Computed values

Task: estimate the scalar-relativistic r2SCAN result for an isolated neutral K–Sr atom pair (screened-to-unscreened ratio of the internuclear potential, for the lowest state found) (remark: not checked against measurements).
Answer: screening function of the repulsive pair potential at 0.6 Å 0.0444, screening function of the repulsive pair potential at 0.7 Å 0.0327, screening function of the repulsive pair potential at 0.8 Å 0.0246, screening function of the repulsive pair potential at 0.9 Å 0.0184, screening function of the repulsive pair potential at 1 Å 0.0137 and screening function of the repulsive pair potential at 1.1 Å 0.0105

Q: What does scalar-relativistic r2SCAN give for an isolated neutral Ar–Xe atom pair (screened-to-unscreened ratio of the internuclear potential, for the lowest state found) (remark: this method missed its lab check on noble gases' repulsion below 80 eV)?
A: The screening function of the repulsive pair potential at 2 Å is 0.00127, the screening function of the repulsive pair potential at 2.2 Å is 0.000783, the screening function of the repulsive pair potential at 2.4 Å is 0.000467, the screening function of the repulsive pair potential at 2.6 Å is 0.000269, the screening function of the repulsive pair potential at 2.8 Å is 0.000150 and the screening function of the repulsive pair potential at 3 Å is 7.96e-05.

Task: estimate the scalar-relativistic r2SCAN result for an isolated neutral S–Ca atom pair (screened-to-unscreened ratio of the internuclear potential, for the lowest state found) (remark: not checked against measurements).
Answer: screening function of the repulsive pair potential at 1 Å 0.0174, screening function of the repulsive pair potential at 1.1 Å 0.0122, screening function of the repulsive pair potential at 1.2 Å 0.00871, screening function of the repulsive pair potential at 1.3 Å 0.00632, screening function of the repulsive pair potential at 1.4 Å 0.00446 and screening function of the repulsive pair potential at 1.5 Å 0.00300

Task: estimate the scalar-relativistic r2SCAN result for an isolated pair of neutral He and Sb atoms (lowest electronic state found, the interaction energy over the bare nuclei's repulsion) (remark: not checked against measurements).
Answer: screening function of the repulsive pair potential at 2.4 Å 0.000778, screening function of the repulsive pair potential at 2.6 Å 0.000483, screening function of the repulsive pair potential at 2.8 Å 0.000296, screening function of the repulsive pair potential at 3 Å 0.000181 and screening function of the repulsive pair potential at 3.25 Å 9.64e-05

Q: What does scalar-relativistic r2SCAN give for an isolated neutral Si–Te atom pair (screened-to-unscreened ratio of the internuclear potential, for the lowest state found) (remark: not checked against measurements)?
A: The screening function of the repulsive pair potential at 0.25 Å is 0.185, the screening function of the repulsive pair potential at 0.3 Å is 0.148, the screening function of the repulsive pair potential at 0.35 Å is 0.120, the screening function of the repulsive pair potential at 0.4 Å is 0.0964, the screening function of the repulsive pair potential at 0.45 Å is 0.0785 and the screening function of the repulsive pair potential at 0.5 Å is 0.0648.

Q: What does scalar-relativistic r2SCAN give for an isolated pair of neutral Cl and Ti atoms (lowest electronic state found, the interaction energy over the bare nuclei's repulsion) (remark: not checked against measurements; r2SCAN's free Ti atom has a configuration that isn't the lowest in CCSD(T))?
A: The screening function of the repulsive pair potential at 1.4 Å is 0.00299, the screening function of the repulsive pair potential at 1.5 Å is 0.00163, the screening function of the repulsive pair potential at 1.6 Å is 0.000597, the screening function of the repulsive pair potential at 1.8 Å is -0.000763 and the screening function of the repulsive pair potential at 2 Å is -0.00155.

Task: estimate the scalar-relativistic r2SCAN result for an isolated neutral C–Se atom pair (screened-to-unscreened ratio of the internuclear potential, for the lowest state found) (remark: not checked against measurements).
Answer: screening function of the repulsive pair potential at 0.125 Å 0.412, screening function of the repulsive pair potential at 0.15 Å 0.356, screening function of the repulsive pair potential at 0.2 Å 0.271, screening function of the repulsive pair potential at 0.25 Å 0.214, screening function of the repulsive pair potential at 0.3 Å 0.176 and screening function of the repulsive pair potential at 0.35 Å 0.143

Q: What does scalar-relativistic r2SCAN give for a single gas-phase pair of neutral O atoms (screened-to-unscreened ratio of the internuclear potential, for the lowest state found) (remark: not checked against measurements; the basis may hold a barely bound electron too tightly)?
A: The screening function of the repulsive pair potential at 0.7 Å is 0.0276.

Q: What does scalar-relativistic r2SCAN give for an isolated pair of neutral Co and Rh atoms (lowest electronic state found, the interaction energy over the bare nuclei's repulsion) (remark: not checked against measurements; r2SCAN's free Co atom has a configuration that isn't the lowest in CCSD(T))?
A: The screening function of the repulsive pair potential at 0.9 Å is 0.00938, the screening function of the repulsive pair potential at 1 Å is 0.00624, the screening function of the repulsive pair potential at 1.1 Å is 0.00412, the screening function of the repulsive pair potential at 1.2 Å is 0.00266, the screening function of the repulsive pair potential at 1.3 Å is 0.00167 and the screening function of the repulsive pair potential at 1.4 Å is 0.000992.

Q: What does scalar-relativistic r2SCAN give for an isolated pair of neutral Mg and Nb atoms (lowest electronic state found, the interaction energy over the bare nuclei's repulsion) (remark: not checked against measurements)?
A: The screening function of the repulsive pair potential at 0.2 Å is 0.261, the screening function of the repulsive pair potential at 0.25 Å is 0.201, the screening function of the repulsive pair potential at 0.3 Å is 0.157, the screening function of the repulsive pair potential at 0.35 Å is 0.126, the screening function of the repulsive pair potential at 0.4 Å is 0.103 and the screening function of the repulsive pair potential at 0.45 Å is 0.0855.

Q: What does scalar-relativistic r2SCAN give for an isolated neutral P–Ti atom pair (screened-to-unscreened ratio of the internuclear potential, for the lowest state found) (remark: not checked against measurements)?
A: The screening function of the repulsive pair potential at 0.15 Å is 0.359, the screening function of the repulsive pair potential at 0.2 Å is 0.274, the screening function of the repulsive pair potential at 0.25 Å is 0.218, the screening function of the repulsive pair potential at 0.3 Å is 0.178, the screening function of the repulsive pair potential at 0.35 Å is 0.142 and the screening function of the repulsive pair potential at 0.4 Å is 0.114.

Q: What does scalar-relativistic r2SCAN give for an isolated pair of neutral Si and Ca atoms (lowest electronic state found, the interaction energy over the bare nuclei's repulsion) (remark: not checked against measurements)?
A: The screening function of the repulsive pair potential at 1.6 Å is 0.00251, the screening function of the repulsive pair potential at 1.8 Å is 0.00122, the screening function of the repulsive pair potential at 2 Å is 0.000368, the screening function of the repulsive pair potential at 2.2 Å is -0.000303 and the screening function of the repulsive pair potential at 2.4 Å is -0.000907.

Q: What does scalar-relativistic r2SCAN give for an isolated neutral C–Xe atom pair (screened-to-unscreened ratio of the internuclear potential, for the lowest state found) (remark: not checked against measurements)?
A: The screening function of the repulsive pair potential at 1 Å is 0.0153, the screening function of the repulsive pair potential at 1.1 Å is 0.0110, the screening function of the repulsive pair potential at 1.2 Å is 0.00771, the screening function of the repulsive pair potential at 1.3 Å is 0.00532, the screening function of the repulsive pair potential at 1.4 Å is 0.00361 and the screening function of the repulsive pair potential at 1.5 Å is 0.00242.

Task: estimate the scalar-relativistic r2SCAN result for an isolated neutral Ag–Tl atom pair (screened-to-unscreened ratio of the internuclear potential, for the lowest state found) (remark: not checked against measurements).
Answer: screening function of the repulsive pair potential at 0.4 Å 0.0613, screening function of the repulsive pair potential at 0.45 Å 0.0482, screening function of the repulsive pair potential at 0.5 Å 0.0386, screening function of the repulsive pair potential at 0.6 Å 0.0259, screening function of the repulsive pair potential at 0.7 Å 0.0175 and screening function of the repulsive pair potential at 0.8 Å 0.0118

Q: What does scalar-relativistic r2SCAN give for an isolated neutral Na–Al atom pair (screened-to-unscreened ratio of the internuclear potential, for the lowest state found) (remark: not checked against measurements)?
A: The screening function of the repulsive pair potential at 2.4 Å is -0.000257 and the screening function of the repulsive pair potential at 2.6 Å is -0.000690.

Task: estimate the scalar-relativistic r2SCAN result for an isolated neutral Ti–Zr atom pair (screened-to-unscreened ratio of the internuclear potential, for the lowest state found) (remark: not checked against measurements; r2SCAN's free Ti atom has a configuration that isn't the lowest in CCSD(T); r2SCAN's free Zr atom has a configuration that isn't the lowest in CCSD(T)).
Answer: screening function of the repulsive pair potential at 1.5 Å 0.000892, screening function of the repulsive pair potential at 1.6 Å 0.000395, screening function of the repulsive pair potential at 1.8 Å -0.000123 and screening function of the repulsive pair potential at 2 Å -0.000315